## C14H14Br2N6O [P-1, no. 2]
HSE06 hybrid DFT results
computed bandgap: 3.79 eV

## Sn2P2Se6 [P21/c, no. 14]
HSE06 hybrid DFT results
computed bandgap: 1.71 eV
lab value: band gap 1.73 eV (single crystal)

## Ba2SnGeTe5 [Cmc21]
HSE06 hybrid DFT results
computed bandgap: 0.00 eV

## Rb2AsH [Cmcm, no. 63]
HSE06 hybrid DFT results
computed bandgap: 1.64 eV

## PtP2 [Pnnm]
HSE06 hybrid DFT results
computed bandgap: 0.51 eV

## RbLiBeH4 [P21/m, no. 11]
HSE06 hybrid DFT results
computed bandgap: 6.00 eV

## Rb2SrNpO4 [P2/m, no. 10]
HSE06 hybrid DFT results
computed bandgap: 3.10 eV

## FeIrP [F-43m, no. 216]
HSE06 hybrid DFT results
computed bandgap: 0.00 eV

## GdYP2 [R-3m, no. 166]
HSE06 hybrid DFT results
computed bandgap: 0.00 eV

## Sr2CoReO6 [P21/c, no. 14]
r2SCAN+U results
computed bandgap: 0.13 eV

## Ta4CoRh [P4/mcc]
r2SCAN meta-GGA results
computed bandgap: 0.00 eV

## Sr2CaSn5 [Cmcm]
r2SCAN meta-GGA results
computed bandgap: 0.00 eV

## RuCuGa2 [Cmme]
r2SCAN meta-GGA results
computed bandgap: 0.00 eV

## Ba3Ag2As4 [C2/m, no. 12]
r2SCAN+rVV10 results
computed bandgap: 0.00 eV

## Na2BaV2O7 [R32, no. 155]
HSE06 hybrid DFT results
computed bandgap: 5.20 eV

## Ag2Mg2AsO6 [C2/m, no. 12]
HSE06 hybrid DFT results
computed bandgap: 0.00 eV